First-principles data

compound	symmetry	case	expt.	theory	remark	result
Ga3P2As	Imm2, orthorhombic	(010) slab, 5.8-Å-thick slab	-	PBEsol	-	ionisation energy 5.12 eV
TiTa3	Cmmm, orthorhombic	(010) slab, 9.3-Å-thick slab	-	revPBE	-	average DOS within approximately ±0.2 eV of the Fermi level 1.769 states/eV per atom
AuMg3	P6_3/mmc, hexagonal	-	-	PBE	-	average DOS within approximately ±0.4 eV of the Fermi level 0.310 states/eV per atom
Ta3Hf	Cmmm, orthorhombic	(010) slab, 4.7-Å-thick slab	-	PBEsol	-	workfunction 4.58 eV
HfSnO4	Cmmm	(100) surface, 10.2 Å film	-	LDA	-	ionisation energy 7.62 eV
NiCoSi2	Pmm2, orthorhombic	(110) slab, 6.6-Å-thick slab	-	LDA	-	magnetization M 0.00 μ_B/atom
Al3Ag2Co2	Cm, monoclinic	(010) slab, 4.3-Å-thick slab	-	PW91	-	average DOS within approximately ±0.2 eV of the Fermi level 1.550 states/eV per atom
Ga3Al5As8	P3m1	Ge substituting for Ga (site 2 of 3), 1 in 9	-	MACE-MPA-0 (machine-learned potential)	-	energy of substitution 0.81 eV
WTa	Cmmm, orthorhombic	(100) slab, 6.5-Å-thick slab	-	PBE	-	average DOS within approximately ±0.2 eV of the Fermi level 1.536 states/eV per atom
ordered Ga0.5Al0.5N	R3m, rhombohedral	(11-20) slab, 4.7-Å-thick slab	-	PBE0@PBE	-	ionisation energy 6.67 eV
ordered PtS0.5SeTe0.5	P3m1, trigonal	two-dimensional crystal, 1 monolayer	-	PBE+D3(BJ)	doubtful	CBM depth below vacuum 4.57 eV
alpha-PbO2-type SnO2	-	(001) slab, 5.3-Å-thick slab	SnO2 (P42/mnm): electron affinity = 4.8 eV	PBE	-	CBM depth below vacuum 6.52 eV
TiS2	I-42d	(110) surface, 7.6 Å film	-	PBEsol	-	specific surface energy -0.17 J m-2
CuPt-ordered In0.5Al0.5P	R3m, rhombohedral	substitutional Si impurity at the In site (SiIn), on 1 of 7 sublattice sites	-	PBE+D3	doubtful: it includes the strain energy of another functional's geometry	energy of substitution 0.69 eV
ordered ZnIn0.5Al1.5O4	Cm, monoclinic	substitutional Cu impurity at the Zn site (CuZn) (site 2 of 2), on 1 of 4 sublattice sites	-	r²SCAN+D3(BJ)-ATM	-	net spin magnetization integrated over the cell 1 μB; largest single-site spin moment (m_max) 0.663 μB
TaY3O7	Cmcm, orthorhombic	-	-	MACE-MPA-0 (machine-learned potential)	-	enthalpy of formation -3.56 eV/atom